We ran PBEsol (partly with r2SCAN force constants) + T-matrix and Boltzmann transport on Er on In's site in ZnInGaO4 (space group R3m) (ordered model, neutral, 1e20 defects/cm³) (remark: the same calculation in r2SCAN missed its lab check; the real, disordered material conducts heat much less well) and found that its mode-averaged phonon scattering rate at 0.5 THz due solely to defect-induced mass disorder is 0.0036 ns⁻¹, its mode-averaged phonon scattering rate at 1 THz due solely to defect-induced mass disorder is 0.061 ns⁻¹, its mode-averaged phonon scattering rate at 1.5 THz due solely to defect-induced mass disorder is 0.43 ns⁻¹, its mode-averaged phonon scattering rate at 2 THz due solely to defect-induced mass disorder is 3.6 ns⁻¹, its mode-averaged phonon scattering rate at 3 THz due solely to defect-induced mass disorder is 9.6 ns⁻¹ and its mode-averaged phonon scattering rate at 4 THz due solely to defect-induced mass disorder is 16 ns⁻¹.
We ran PBEsol (partly with r2SCAN force constants) + T-matrix and Boltzmann transport on lithium substituting for silicon in 4H-silicon carbide (4H polytype, quasi-cubic (k) Si site, neutral, 3 unpaired electrons, 1e20 defects/cm³) (remark: the same calculation in r2SCAN missed its lab check; leaves out scattering by the defect's spin or reorientation; the change in the bonds probably reaches beyond the atoms calculated; from a small supercell, whose images affect the defect strongly) and found that its mode-averaged phonon scattering rate at 2 THz due solely to defect-induced mass disorder is 0.044 ns⁻¹, its mode-averaged phonon scattering rate at 3 THz due solely to defect-induced mass disorder is 0.22 ns⁻¹, its mode-averaged phonon scattering rate at 4 THz due solely to defect-induced mass disorder is 0.67 ns⁻¹, its mode-averaged phonon scattering rate at 6 THz due solely to defect-induced mass disorder is 3.1 ns⁻¹, its mode-averaged phonon scattering rate at 8 THz due solely to defect-induced mass disorder is 13 ns⁻¹ and its mode-averaged phonon scattering rate at 12 THz due solely to defect-induced mass disorder is 74 ns⁻¹.